Calculated properties

[GAM] Hf2CB in P4/nmm, No. 129: formation enthalpy = -0.2 eV per atom
[optPBE-vdW] ordered SrAl1.5Ga2.5S7 in P1, No. 1 (remark: doubtful: it includes the strain energy of another functional's geometry): formation enthalpy = -1.2 eV per atom
[r2SCAN+rVV10] GeO in Imm2, No. 44, pressure: 4 GPa: longest O–neighbour distance in the first coordination sphere = 1.952 Å, relative volume change = -18.32 %
[PBEsol] intermetallic BaZn3Al in I4mm, No. 107: lowest zone-center optical phonon frequency (negative if imaginary) = 56.31 1/cm
[PET-OMAD-S (machine-learned potential)] Ti3CN2 in I4/mmm, No. 139: bulk modulus K = 268 GPa
[LDA] MgH4O2Br2 in C2/m, No. 12, in the MgH4O2I2 lattice: calculated energy band gap = 3.7 eV
[PBEsol] intermetallic Ca2AuBi in Fm-3m, No. 225, -2.25% biaxial strain in (001), no Poisson relaxation: E(ε) − E(0) = 10.70 meV/atom, average of the two in-plane principal stresses (tension taken as positive) = -2.956 GPa
[r2SCAN+rVV10] Zr2SnSe3Te3 in P3m1, No. 156, in the Zr2TiSe3Te3 lattice: calculated energy band gap = 0.0 eV